- Ru diffusion along the Rh(111)/Ti-terminated TiN(111) coincidence interface, near-coincidence 16:13 cell, rotated through 13.9°, TiN layer under -0.4% and -0.4% in-plane strain: RPBE (remark: the same calculation in r2SCAN missed its lab check; an idealized interface; metastable, as the host can rebuild around the defect; not relaxed in its magnetic state) minimum activation energy over directions, referenced to bulk diffusion -0.39 eV, difference between grain-boundary and bulk activation energies plus segregation energy (lowest-barrier direction) -0.32 eV
- Al diffusion along the Σ7 (21-30)[0001] symmetric tilt grain boundary in hcp Ru: DFT-r2SCAN (remark: this method missed its lab check; may depend on the cell's width) minimum activation energy over directions, referenced to bulk diffusion -2.27 eV, difference between grain-boundary and bulk activation energies plus segregation energy (lowest-barrier direction) -3.02 eV
- Ca diffusion within the Σ5 symmetric tilt grain boundary with (210) boundary plane and [001] tilt axis in fcc Rh: DFT-r2SCAN (remark: this method missed its lab check; may depend on the cell's width) minimum activation energy over directions, referenced to bulk diffusion -0.36 eV, difference between grain-boundary and bulk activation energies plus segregation energy (lowest-barrier direction) -2.29 eV